Crystal & Symmetry & System & Theory & Remark & Result \\
\hline
NiWSe$_{4}$ & P2/c & - & PBEsol & - & volume 18.5 Å3/atom \\
Na2Li2CaP2 & R-3m & - & PET-OMAD-S+D3(BJ) (machine-learned potential) & - & volume 17.9 Å3/atom \\
Li$_{2}$Na$_{2}$HfTe$_{4}$ & C222 & - & HSE06 & without LO-TO splitting & top zone-centre optical mode 468 cm⁻¹ \\
ordered KMg$_{0.5}$Zn$_{0.5}$As & P$\bar{4}$m2 & - & LDA+SOC & doubtful & directional harmonic mean hole mass ⟨1/m$_{h}$*⟩⁻¹ 0.462 m_0 \\
BaMgOS & P63mc & - & PBEsol+U & - & m$_{e}$* 0.30 m_0 \\
rhombohedral Bi2Te3 & R-3m & +3% uniaxial strain along [11-20] & HSE06+D3(BJ) & - & lowest Γ-point phonon frequency excluding acoustic modes (imaginary reported as negative) 43.64 cm⁻¹ \\
AsSBr & P2$_{1}$/m & - & vdW-DF3-opt1 & - & volume 24.8 Å3/atom \\
InGaCdO$_{4}$ & Imma & - & HSE06 & - & computed band gap 2.75 eV \\
LiCu$_{2}$PSe$_{4}$ & I$\bar{4}$2m & - & vdW-DF-cx & - & computed minimum vertical band gap 0.614 eV \\
InAt$_{3}$ & C2/m & - & HSE06+D3(BJ) & - & m$_{e}$* 0.51 m_0 \\
YTiMoIr$_{2}$ & I$\bar{4}$m2 & - & r2SCAN & - & resistivity ρ at 300 K 29.5 μΩ cm \\
ordered BaZr$_{0.5}$Hf$_{0.5}$O$_{3}$ & P4/mmm & - & PBEsol & - & formation energy from the elements -3.40 eV atom⁻¹ \\
ordered TaTiGe$_{0.5}$Si$_{0.5}$ & P4mm & - & AM05 & - & volume 15.5 Å3/atom \\
TiNbMoCu & F$\bar{4}$3m & biaxial ε$_{∥}$ = +1%, (001) plane & HSE06 & - & DOS near E$_{F}$ (about ±0.2 eV) 0.762 states/eV per atom; average v$_{F}$ 4.118 10⁵ m/s; elastic strain energy 1.643 meV/atom; mean in-plane normal stress in the tension-positive convention 1.917 GPa \\
ZrIr$_{2}$Ga & I4/mmm & constrained to the TiIr$_{2}$Ga lattice & HSE06 & - & computed band gap 0.00 eV \\
Be$_{2}$PN$_{3}$ & Cmc2$_{1}$ & pressurized to 2.5 GPa & AM05 & - & volume 7.7 Å3/atom \\